First-principles data

With r2SCAN meta-GGA, we obtain for AgCu4Ho(111) (No. 216) (remark: on the Ho side of (111), nearest to Cu and Ho) a barrier to splitting adsorbed H2 in r2SCAN of 0.38 eV, a barrier to splitting gaseous H2 in r2SCAN of 0.23 eV and a transition-state energy for splitting H2 in r2SCAN of 0.23 eV. Calculations on the (100) surface of FeCoSi2 (P21) with r2SCAN meta-GGA (remark: on (100), next to Co) yield a barrier to splitting adsorbed H2 in r2SCAN of 0.13 eV, an energy of H2's fragments side by side in r2SCAN of -0.58 eV and a transition-state energy for splitting H2 in r2SCAN of -0.55 eV. Calculations on Co4GeP3(100) (No. 11) with r2SCAN meta-GGA (remark: on (100), next to Co) yield a barrier to splitting adsorbed H2 in r2SCAN of 0.05 eV and a transition-state energy for splitting H2 in r2SCAN of -0.38 eV. With r2SCAN meta-GGA, we obtain for the (11-22) surface of Pd6Ge2Bi (P-62m) (remark: on the PdGe side of (11−22), next to Pd) a barrier to splitting adsorbed H2 in r2SCAN of 0.12 eV, an energy of H2's fragments side by side in r2SCAN of -0.53 eV and a transition-state energy for splitting H2 in r2SCAN of -0.22 eV. Calculations on divanadium trisulfide(10-1) (No. 11) with r2SCAN meta-GGA (remark: on (10−1), next to S and V) yield a barrier to splitting adsorbed H2 in r2SCAN of 1.46 eV, a barrier to splitting gaseous H2 in r2SCAN of 1.35 eV, an energy of H2's fragments side by side in r2SCAN of 0.97 eV and a transition-state energy for splitting H2 in r2SCAN of 1.35 eV. With r2SCAN meta-GGA, we obtain for the (101) surface of BaLaSiO3N (Pnma) (remark: on (101), next to Ba and La) a barrier to splitting adsorbed H2 in r2SCAN of 0.03 eV and a transition-state energy for splitting H2 in r2SCAN of -0.08 eV. Calculations on the (10-12) surface of YPdSb (P63mc) with r2SCAN meta-GGA (remark: on the Sb side of (10−12), next to Pd) yield a barrier to splitting adsorbed H2 in r2SCAN of 0.04 eV and a transition-state energy for splitting H2 in r2SCAN of -0.17 eV. Calculations on V7RhS14(0001) (No. 147) with r2SCAN meta-GGA (remark: on the Rh side of (0001), next to Rh) yield a barrier to splitting adsorbed H2 in r2SCAN of 0.21 eV, a transition-state energy for splitting H2 in r2SCAN of -0.20 eV and an energy of H2's fragments side by side in r2SCAN of -0.40 eV. Calculations on HgCu2SiSe3S(010) (No. 8) with r2SCAN meta-GGA (remark: on (010), next to Cu) yield a barrier to splitting adsorbed H2 in r2SCAN of 0.83 eV, a barrier to splitting gaseous H2 in r2SCAN of 0.78 eV and a transition-state energy for splitting H2 in r2SCAN of 0.78 eV. With r2SCAN meta-GGA, we obtain for OsRe8SiAs20(100) (No. 12) (remark: on (100), next to Os) a barrier to splitting adsorbed H2 in r2SCAN of 0.08 eV, a transition-state energy for splitting H2 in r2SCAN of -0.29 eV and an energy of H2's fragments side by side in r2SCAN of -0.31 eV. Calculations on the (11-20) surface of SrLaPTe (R3m) with r2SCAN meta-GGA (remark: on (11−20), next to La and P) yield a barrier to splitting adsorbed H2 in r2SCAN of 0.18 eV and a transition-state energy for splitting H2 in r2SCAN of 0.00 eV. With r2SCAN meta-GGA, we obtain for Mg2SrN2(01-11) (No. 164) (remark: on (01−11), nearest to N and Sr) a barrier to splitting adsorbed H2 in r2SCAN of 0.05 eV. Calculations on ruthenium dinitride(101) (No. 58) with r2SCAN meta-GGA (remark: on (101), next to N and Ru) yield a barrier to splitting adsorbed H2 in r2SCAN of 0.92 eV, a barrier to splitting gaseous H2 in r2SCAN of 0.47 eV, an energy of H2's fragments side by side in r2SCAN of -0.18 eV and a transition-state energy for splitting H2 in r2SCAN of 0.47 eV. With r2SCAN meta-GGA, we obtain for the (10-12) surface of LiNiSn (P63/mmc) (remark: on (10−12), next to Ni) a barrier to splitting adsorbed H2 in r2SCAN of 0.11 eV, a transition-state energy for splitting H2 in r2SCAN of -0.22 eV and an energy of H2's fragments side by side in r2SCAN of -0.48 eV. With r2SCAN meta-GGA, we obtain for SnNi2Sb(101) (No. 59) (remark: on (101), next to Ni) a barrier to splitting adsorbed H2 in r2SCAN of 0.04 eV and an energy of H2's fragments side by side in r2SCAN of -0.08 eV. With r2SCAN meta-GGA, we obtain for Bi6NiY5La2SrS2(0001) (No. 186) (remark: on the first side of (0001), next to Sr) a barrier to splitting adsorbed H2 in r2SCAN of 0.00 eV and a transition-state energy for splitting H2 in r2SCAN of -0.09 eV. With r2SCAN meta-GGA, we obtain for GaZn3Ni5As(31-2) (No. 8) (remark: on the first side of (31−2), next to Ni) a barrier to splitting adsorbed H2 in r2SCAN of 0.06 eV and an energy of H2's fragments side by side in r2SCAN of -0.93 eV. Calculations on Ru2HfSi2(001) (No. 139) with r2SCAN meta-GGA (remark: on (001), next to Hf and Si) yield a barrier to splitting adsorbed H2 in r2SCAN of 0.25 eV, a transition-state energy for splitting H2 in r2SCAN of -0.07 eV and an energy of H2's fragments side by side in r2SCAN of -0.38 eV. Calculations on MgTm6S8(100) (No. 225) with r2SCAN meta-GGA (remark: on the TmS side of (100), next to Tm) yield a barrier to splitting adsorbed H2 in r2SCAN of 0.73 eV, a barrier to splitting gaseous H2 in r2SCAN of 0.59 eV, an energy of H2's fragments side by side in r2SCAN of -0.16 eV and a transition-state energy for splitting H2 in r2SCAN of 0.59 eV. With r2SCAN meta-GGA, we obtain for SnRh2Te(001) (No. 31) (remark: on the Te side of (001), next to Rh) a barrier to splitting adsorbed H2 in r2SCAN of 0.07 eV, a transition-state energy for splitting H2 in r2SCAN of -0.39 eV and an energy of H2's fragments side by side in r2SCAN of -0.44 eV. With r2SCAN meta-GGA, we obtain for the (01-12) surface of TiV4MoO9 (P321) (remark: on the second side of (01−12), nearest to Mo and O) a barrier to splitting adsorbed H2 in r2SCAN of 0.38 eV and a transition-state energy for splitting H2 in r2SCAN of -0.04 eV. Calculations on the (001) surface of MoGaAl (I41md) with r2SCAN meta-GGA (remark: on the Al side of (001), next to Mo) yield a barrier to splitting adsorbed H2 in r2SCAN of 0.05 eV, an energy of H2's fragments side by side in r2SCAN of -0.73 eV and a transition-state energy for splitting H2 in r2SCAN of -0.62 eV. With r2SCAN meta-GGA, we obtain for the (111) surface of Cu4Pd12S7 (I-43m) (remark: on the S side of (111), next to Pd) a barrier to splitting adsorbed H2 in r2SCAN of 0.24 eV, a transition-state energy for splitting H2 in r2SCAN of -0.31 eV and an energy of H2's fragments side by side in r2SCAN of -0.45 eV. With r2SCAN meta-GGA, we obtain for In2AuPdRh(001) (No. 26) (remark: on the RhIn side of (001), next to Rh) a barrier to splitting adsorbed H2 in r2SCAN of 0.04 eV, an energy of H2's fragments side by side in r2SCAN of -0.39 eV and a transition-state energy for splitting H2 in r2SCAN of -0.14 eV. With r2SCAN meta-GGA, we obtain for BiNiLi(110) (No. 216) (remark: on (110), next to Ni) a barrier to splitting adsorbed H2 in r2SCAN of 0.04 eV, a transition-state energy for splitting H2 in r2SCAN of -0.39 eV and an energy of H2's fragments side by side in r2SCAN of -0.40 eV. Calculations on the (010) surface of Cu2HgGeSe3S (Cm) with r2SCAN meta-GGA (remark: on (010), next to Cu) yield a barrier to splitting adsorbed H2 in r2SCAN of 0.79 eV, a barrier to splitting gaseous H2 in r2SCAN of 0.73 eV and a transition-state energy for splitting H2 in r2SCAN of 0.73 eV. With r2SCAN meta-GGA, we obtain for the (010) surface of Rh2SnAs (P21/c) (remark: on (010), next to Rh) a barrier to splitting adsorbed H2 in r2SCAN of 0.11 eV, a transition-state energy for splitting H2 in r2SCAN of -0.06 eV and an energy of H2's fragments side by side in r2SCAN of -0.20 eV. Calculations on the (-212) surface of Ba8Bi2O11 (P-1) with r2SCAN meta-GGA (remark: on (−212), nearest to Ba and O) yield a barrier to splitting adsorbed H2 in r2SCAN of 0.02 eV and a transition-state energy for splitting H2 in r2SCAN of -0.08 eV. With r2SCAN meta-GGA, we obtain for the (11-20) surface of HgCd4S5 (R3m) (remark: on (11−20), next to Cd and S) a barrier to splitting adsorbed H2 in r2SCAN of 1.08 eV, a barrier to splitting gaseous H2 in r2SCAN of 1.01 eV, an energy of H2's fragments side by side in r2SCAN of 0.66 eV and a transition-state energy for splitting H2 in r2SCAN of 1.01 eV. Calculations on the (01-18) surface of Ni2Cu2Zn3Sn (R-3m) with r2SCAN meta-GGA (remark: on (01−18), next to Ni) yield a barrier to splitting adsorbed H2 in r2SCAN of 0.09 eV. Calculations on In2Au15Cu2Nb(32-1) (No. 12) with r2SCAN meta-GGA (remark: on (32−1), next to Au and Nb) yield a barrier to splitting adsorbed H2 in r2SCAN of 0.29 eV, a transition-state energy for splitting H2 in r2SCAN of -0.27 eV and an energy of H2's fragments side by side in r2SCAN of -0.37 eV. With r2SCAN meta-GGA, we obtain for AlGa3O6(0001) (No. 148) (remark: on (0001), nearest to Ga and O) a barrier to splitting adsorbed H2 in r2SCAN of 0.77 eV, a barrier to splitting gaseous H2 in r2SCAN of 0.65 eV and a transition-state energy for splitting H2 in r2SCAN of 0.65 eV.